SnSeTe [P3m1], -2% biaxial strain in the (0001) plane by LDA → DOS within ~0.2 eV of EF 0.483 states/eV per atom, mean magnitude of the group velocity on the Fermi surface 5.904 10⁵ m/s
TaWS2Se2 [P3m1], at 2 GPa by LDA (VWN) → DOS within ~0.2 eV of EF 0.442 states/eV per atom
Pt2Ni3Ge2Si3 [P3m1], at 3 GPa by SCAN → DOS within ~0.2 eV of EF 0.425 states/eV per atom
Zr2CN [R-3m], +1.5% biaxial strain in the (0001) plane, other dimensions held by PBE → DOS within ~0.2 eV of EF 0.259 states/eV per atom, mean magnitude of the group velocity on the Fermi surface 7.989 10⁵ m/s
IrPtSi4 [R-3m], at 2 GPa by r2SCAN → DOS within ~0.2 eV of EF 0.192 states/eV per atom
RuPdGeSi [P2_1] by PBEsol → DOS within ~0.2 eV of EF 0.153 states/eV per atom
TaWSe4, 2D sheet by PBE → DOS within ~0.2 eV of EF 0.523 states/eV per atom
MoCrSi2 [P2_1], -2.4% biaxial strain in the (001) plane, other dimensions held by PBEsol → DOS within ~0.2 eV of EF 0.849 states/eV per atom, average in-plane stress (tensile positive) -14.11 GPa
TiOCl [Pmmn], +3% biaxial strain in the (001) plane, other dimensions held by r2SCAN+D3(BJ) → DOS within ~0.2 eV of EF 0.542 states/eV per atom
NbSiCSn [Pmm2] by PBE → DOS within ~0.2 eV of EF 0.620 states/eV per atom, mean magnitude of the group velocity on the Fermi surface 3.378 10⁵ m/s
SrNi2Ge2 [I4/mmm] by PBE → DOS within ~0.2 eV of EF 0.644 states/eV per atom
CsCl-type HfRu by LDA+SOC → DOS within ~0.2 eV of EF 0.249 states/eV per atom, mean magnitude of the group velocity on the Fermi surface 6.728 10⁵ m/s